With hybrid DFT (HSE06), we obtain for RbAmS$_4$ (P4/nbm, #125) a calculated VBM–CBM gap of 1.31 eV.
With hybrid DFT (HSE06), we obtain for Ca$_2$PaNpO$_8$ (P2/m, #10) a calculated VBM–CBM gap of 2.34 eV.
Calculations on Pb$_2$NpTeO$_8$ (P2$_1$/c, #14) with hybrid DFT (HSE06) yield a calculated VBM–CBM gap of 3.05 eV.
With hybrid DFT (HSE06), we obtain for Sr$_6$Bi$_2$Ga$_{12}$O$_{27}$ (R3, #146) a calculated VBM–CBM gap of 4.45 eV.
With hybrid DFT (HSE06), we obtain for Mn2GeO4 (Pbam) a calculated VBM–CBM gap of 2.43 eV.
Calculations on Ca$_2$Mg$_3$Pt$_2$ (C2/m, #12) with DFT (r2SCAN) yield a calculated VBM–CBM gap of 0.00 eV.
With DFT (r2SCAN), we obtain for CaCoIrAs2 (I-4m2) a calculated VBM–CBM gap of 0.00 eV.
Calculations on C$_{16}$H$_{26}$O$_2$S$_2$ (P$\bar{1}$, #2) with r2SCAN+rVV10 yield a calculated VBM–CBM gap of 3.75 eV.